BiAlO3 [R3m], +1.5% biaxial strain in the (0001) plane
functional: PBE+D3(BJ)
me*: 0.32 m_0

α-HGaO2 [Pnma]
functional: PBEsol
me*: 0.29 m_0

CsAlSeTe [Fmmm, orthorhombic]
functional: PBE
me*: 0.46 m_0

Ga3AlSb4 [Pmm2, orthorhombic], under uniaxial strain of +1.5% in the [010] direction
functional: mBJ
me*: 0.15 m_0

27R-SiC [R3m], +2% uniaxial strain along [1-100]
functional: GFN1-xTB (tight binding)
me*: 0.58 m_0
experiment: unstrained SiC (α, P63mc): electron mass 0.6 m_e (averaged effective mass)

hexagonal La2O3, -3% biaxial (0001) strain at constant perpendicular cell length
functional: PBE+D3(BJ)
me*: 1.29 m_0

TiHfO4 [Cmmm, orthorhombic], (001) biaxial strain, ε = -1.6%
functional: LDA
remark: doubtful
me*: 0.93 m_0

SnSiO4 [Cmmm]
functional: SCAN
me*: 0.30 m_0

Al3PAs2 [P3m1, trigonal]
functional: r²SCAN
me*: 0.32 m_0

Ga2AlAs3 [Imm2, orthorhombic], (001) biaxial strain, ε = +1%
functional: PBEsol+D3(BJ)
me*: 0.06 m_0

Ge5Si [Imm2, orthorhombic], (001) biaxial strain, ε = +1%
functional: GFN1-xTB (tight binding)
remark: doubtful: the gap is so narrow that the bands may be inverted
me*: 0.32 m_0

HfGeSi2O8 [P3m1, trigonal], at 1.5 gigapascals
functional: BLYP
me*: 0.73 m_0

BiTaC2 [P63mc, hexagonal], using the BiVC2 cell parameters
functional: PBE+D3(BJ)
me*: 0.47 m_0

InGaPAs [I212121, orthorhombic], -1.5% strain along [010], no Poisson relaxation
functional: PBEsol
me*: 0.04 m_0

CsPbClI2 [P4/mmm]
functional: PBE
me*: 0.19 m_0

Cd5S2Se2Te [I-4m2], -4.5% uniaxial strain along [001]
functional: r²SCAN
me*: 0.11 m_0

InSc4N5 [I4/m, tetragonal]
functional: PBEsol
me*: 0.56 m_0

rutile (TiO2), under uniaxial strain of -1.6% in the [001] direction
functional: PBE+D3(BJ)-ATM
remark: doubtful
me*: 0.83 m_0
experiment: unstrained TiO2 (anatase, I41/amd): electron mass 1 m_e (single crystal)

Sn2S3Se [Ima2, orthorhombic]
functional: PBE+D3
me*: 0.37 m_0

RbLaAu4O8 [I-4, tetragonal]
functional: WC
remark: doubtful: the k-points may have missed a band edge, or a crossing of bands
me*: 1.38 m_0

Mg2CdZn2S5 [R3m, rhombohedral]
functional: PBEsol
me*: 0.18 m_0

Cd5Se2Te3 [I-4m2, tetragonal], at 3 gigapascals
functional: PBEsol
me*: 0.07 m_0

NaBiSSe [I41md], -1.5% biaxial strain in the (110) plane
functional: PBE
remark: doubtful: the k-points may have missed a band edge, or a crossing of bands
me*: 0.13 m_0

scheelite-type ThGeO4, (001) biaxial strain, ε = +0.75%
functional: PBEsol
me*: 0.56 m_0